Simulation summary

PBEsol on HSE06 geometries run on m-hafnium dioxide, Hf-site Pd (Pd_Hf), charge -3, spin 1/2, about C1 symmetry, nucleus: O with 3 Hf at 2.11 to 2.16 Å and 1 Pd at 2.26 Å, 2.26 Å from the atom with the most spin finished: isotropic ¹⁷O hyperfine constant A_iso = -52.5 MHz, ¹⁷O dipolar hyperfine coupling T (A∥ = a_iso + 2T) = -13.4 MHz, electric quadrupole interaction constant eQV_zz/h of O-17 = 1.34 MHz, Voronoi spin population of the atom = 0.084 electrons
B3LYP-D4/C-PCM run on aqueous oxidation of the Si-H bond of Si(SiH3)(OH)2-H (a cluster model of silicon) by H2O2 with NH3, multi-step oxidation pathway, 3 extra explicit waters, 1 mol L⁻¹ pre-associated etchant (remark: this method missed its lab check) finished: Gibbs free energy at 25 °C of the upper point relative to the lower point (points taken from the ωB97M-V barrier) = 63.5 kJ mol⁻¹
r2SCAN-D4/SMD//B3LYP-D4 run on Ti–N bond scission by NH3(aq) in the Ti(OH)3-NHTi(OH)3 cluster model of an oxidized Ti nitride surface, 3 additional explicit H₂O, etchant at 1 mol L⁻¹, path starting with binding of the new group at the metal center (remark: this method missed its lab check; the change with temperature is unreliable; the metal has fewer neighbors than in many solids, so may react far more easily than its film; the metal may hold too few waters; ωB97M-V's barriers on metals are below measured ones; forms with a further bridge, which can be much lower, were left out) finished: log₁₀(k_TST/s⁻¹) per bond (80 °C, [etchant] = 1 M) = 8.4
DD-PBE0 on HSE06 geometries run on ordered Hf0.5Zr0.5O2 (space group Pc), W–La defect pair (W_Hf–La_Hf), polar orthorhombic phase, Hf and Zr in alternate (001) planes, charge -2, spin 3/2, about C1 symmetry, nucleus: Zr with 7 O at 2.05 to 2.31 Å, 3.46 Å from the atom with the most spin (remark: hardly checked against measurements for such a metal; the isotropic part lacks core polarization) finished: axial hyperfine parameter b of ⁹¹Zr (defined by A∥ = a + 2b) = -0.43 MHz
HSE06 run on beta-gallia (space group C2/m), C at an interstitial site (C_i) (remark: a lower state may be missing; a charge may not be stable; this method missed its lab check on levels) finished: ZPL for capture of a valence-band hole (initial charge state -1) = 3.64 eV, structural relaxation energy after a defect of charge -1 captures a hole = 1.66 eV, average phonon energy for hole capture in charge state -1 = 72 meV, classical energy barrier for hole capture by multiphonon emission at charge -1 = 0.59 eV, peak photon energy emitted if hole capture by the -1 charge state is radiative = 1.98 eV, free-to-bound emission linewidth at room temperature (hole capture in charge state -1) = 0.87 eV
LAK on r2SCAN geometries run on a-InGaZnO (In:Ga:Zn = 2:3:1), Zn atom (bonded to 4 O; 3.92 Å from the defect) at an O vacancy with one H 3.9 Å away (charge -1; as H on metal; the missing O was bonded to 1 In, 2 Ga and 1 Zn; the metals nearest to the vacant site are Zn at 1.5 Å, Ga at 1.8 Å, Ga at 2.1 Å, Zn at 2.6 Å and In at 3.6 Å) (remark: such values missed their lab check; a learned potential made the glass; metals trap two of the electrons, and in HSE06 such forms are almost never as stable as charge +1) finished: ⁶⁷Zn quadrupolar coupling constant C_Q = 18.1 MHz
RPBE//rev-vdW-DF2 run on dissociation of adsorbed SiH2I2 into adsorbed SiH2I and I on the Co/Si-terminated CoSi2(110) surface (remark: it probably has a faster way to split) finished: ETS − EIS, with the adsorbed reactant as initial state = 0.34 eV, transition-state energy relative to the gas-phase reactant = 0.37 eV
r2SCAN run on tetragonal germanium oxide, Ag hopping between interstitial positions, path: the lowest for long-range travel along one line, charge +2 (remark: the supercell may bias an open shell's anisotropy; not checked against measurements) finished: energy barrier to migration with the cell volume changed hydrostatically by -1.5% = 0.303 eV, energy barrier to migration with the cell volume changed hydrostatically by +1.5% = 0.319 eV, activation energy for migration under -2% biaxial strain in the (001) plane = 0.277 eV, activation energy for migration under +2% biaxial strain in the (001) plane = 0.281 eV, migration energy at -1% strain under uniaxial stress along [100], most favorable orientation = 0.362 eV, migration energy at +1% strain under uniaxial stress along [100], most favorable orientation = 0.355 eV
RPBE on r2SCAN+rVV10 geometries run on Zn adatom on a free-standing 1H-MoTe2 monolayer with a V_Te2 column vacancy (top and bottom Te of the same column missing) (remark: the same calculation in r2SCAN+rVV10 missed its lab check; at its deepest site the atom has taken the place of one Mo, which it pushed off) finished: E_ads at the most favorable site, referenced to the isolated atom, positive for binding = -0.06 eV, energy of the lowest-energy site referenced to the adatom on the pristine sheet = -0.07 eV
HISS run on an O vacancy with added H near the interface of amorphous SiO2 on β-Ga2O3(-201), 1.0 Å into the β-Ga2O3 from interface 1 (remark: one site in one model; shallow levels aren't counted; the passivant doesn't stay bonded at the defect; its depth differs with its charge) finished: equilibrium charge state for EF at EV of β-Ga2O3 = 3 e, equilibrium charge state for EF at EC of β-Ga2O3 = 1 e
optB88-vdW//rev-vdW-DF2 run on reaction PtCl2(CO)2* → PtCl2(CO)* + CO* on Si-terminated PtSi(011) (axes b < a < c) precovered with 3.8 CH3 per nm², surface cell area 1.58 nm² (remark: the same calculation in rev-vdW-DF2 missed its lab check on clean surfaces' barriers; only an estimate, as no saddle converged; the clean surface's value is doubtful; further bonds break past the saddle) finished: coverage-induced shift of the transition-state energy from its clean-surface value, both relative to the gas phase = 0.12 eV
rev-vdW-DF2 on r2SCAN+rVV10 geometries run on Zr2Al2O7 (amorphous), one H2 molecule, at one cell's bottleneck, in a ring of 3 Al, 1 Zr and 4 O atoms, centred 1.64 Å from the nearest atom of the undisturbed glass, closest contact H to O 1.76 Å (remark: not checked against measurements; a learned potential made the glass; for the intact gas, which may also react with the glass; a lower path may be missing) finished: energy barrier for permeation from the gas phase to the highest saddle point on the most favourable path through the glass = 2.33 eV, overall diffusion barrier along the optimal minimum-energy path (MEP) through the glass, referenced to the lowest-energy site = 2.12 eV
r2SCAN+rVV10 run on α-cristobalite SiO2(101) with 4.9 NH2 per nm², etch step (*O)3Si(NH2) + HF(g) → (*O)2SiF(NH2) + *OH (HF breaking the Si-O back bond), 1.63 nm² surface cell (remark: the surface is metastable, as it has a lower form) finished: ZPE correction to E_ads (before reaction) = 0.07 eV, ΔE_ZPE for forming the product from the separated reactants = 0.12 eV
rev-vdW-DF2 run on cyclo-C(CHCH)CH(O)CHCHCH adsorption structure on Rh(100) finished: adsorbate net charge from Bader charge analysis = -0.79 e, adsorption-induced work function change at a coverage of one adsorbate per 1.16 nm² = -0.89 eV, highest harmonic vibrational frequency of the adsorbate = 3081 1/cm
collision theory for hard spheres 5 Å across run on gas-phase oxidative addition Rh(EtCp) + HI → RhH(EtCp)I (remark: not checked against measurements; no saddle was found, and the real rate may be far lower; needs a change of spin, so may be far slower; may be far slower at low pressure) finished: singlet-channel upper bound on log₁₀[k∞(100 °C)/(cm³ molecule⁻¹ s⁻¹)] = -9.6, singlet-channel upper bound on log₁₀[k∞(200 °C)/(cm³ molecule⁻¹ s⁻¹)] = -9.5, singlet-channel upper bound on log₁₀[k∞(300 °C)/(cm³ molecule⁻¹ s⁻¹)] = -9.5, singlet-channel upper bound on log₁₀[k∞(400 °C)/(cm³ molecule⁻¹ s⁻¹)] = -9.5
PBEsol run on pristine Ru(0001) slab, band of the symmetric W-F stretch of F bonded to Ru and W (one mode per cell) at the reacting site after the step WF6 → WF5* + F*, cell area 1.0 nm² (remark: not checked against measurements; the product may have lower forms) finished: IR intensity per cell with the field normal to the surface = 5.2 km/mol
HSE06-D3(BJ)//r2SCAN+rVV10 run on (110) face of In0.5Ga0.5As with no preadsorbed species, etch step *Ga + *AsH2 + HF(g) → *Ga-F + AsH3(g) (HF turning AsH2 into AsH3, with its F going to Ga; once the site has reacted with 2 HF), 1.46 nm² surface cell (remark: not checked against measurements; a higher saddle may lie on the way; the alloy is an ordered stand-in; the saddle covers only a later part of the step; the saddle covers only part of the step) finished: Ea,rev (from adsorbed products) = 0.10 eV
r2SCAN run on amorphous In-Ga-Zn oxide (In:Ga:Zn = 1:3:2), Ga atom (bonded to 4 O at 1.83 to 1.88 Å), defect-free, quenched sample 8 (remark: such values missed their lab check; a learned potential made the glass) finished: NQCC C_Q for Ga-71 = 11.3 MHz, EFG asymmetry parameter η = 0.88
r2SCAN+rVV10 run on lone Sn ad-atom on Ir(111) finished: closest Ir separation at the energetically most favourable adsorption site = 2.69 angstrom, had at the global-minimum site (zero at the clean surface's outermost atom) = 2.22 angstrom, q_Bader at the most stable adsorption site = 0.68 e, unsigned Hirshfeld spin moment of the adatom in its ground-state adsorption site = 0.00 Bohr magnetons, hcp versus fcc hollow energy difference, hcp minus fcc = 0.004 eV
ωB97M-V//ωB97X-D3(BJ) run on the gas-phase protolysis WBr3Cl2 + HCl → WBr2Cl3 + HBr finished: Eckart tunnelling correction κ for the highest-energy TS at 100 °C = 1.2, Eckart tunnelling correction κ for the highest-energy TS at 200 °C = 1.2, Eckart tunnelling correction κ for the highest-energy TS at 300 °C = 1.1, Eckart tunnelling correction κ for the highest-energy TS at 400 °C = 1.1
DD-PBE0 on r2SCAN geometries run on extra Ni atom in OSG (SiCOH) with a CH3:Si ratio of 1:3, total charge +2, EF halfway between the band edges, sample mean over cells with the metal at each cell's lowest-energy site (remark: not checked against measurements; the glass is a bond-switching model) finished: solution energy relative to a free nickel atom = -0.76 eV
rev-vdW-DF2//r2SCAN+rVV10 run on clean p(2×2)-reconstructed Si(100) surface with asymmetric (buckled) dimers after uptake of 13.5 S atoms/nm², removal of one surface atom as SiS(g), 1.18 nm² surface cell (remark: not checked against measurements; a rebuilt layer, which a real surface needn't reach; an upper bound) finished: energy required for removal at the least strongly held site found, any ligands being taken from the surface = 4.44 eV
r2SCAN run on zinc-blende gallium monoarsenide, H–B defect pair (H_i–B_Ga), charge -1, C3v symmetry, atom: the defect's B, with 1 H and 3 As as neighbours finished: highest single-atom vibrational wavenumber with all other atoms frozen = 768 1/cm, Einstein wavenumber along the intermediate principal axis (all other atoms fixed) = 529 1/cm, Einstein-oscillator wavenumber ν̃_E for one atom vibrating along its axis of smallest force constant in an otherwise rigid lattice = 529 1/cm
HSE06-D3(BJ)//r2SCAN+rVV10 run on pristine TiO2-terminated (001) facet of SrTiO3 in its tetragonal phase, etch step *TiCl + HCl(g) → *TiCl-Cl + H (on 1 O) (HCl splitting its H-Cl bond; once the site has reacted with 1 HCl), 1.21 nm² surface cell (remark: not checked against measurements) finished: initial-state adsorption energy E_ads (negative values indicate binding) = -0.93 eV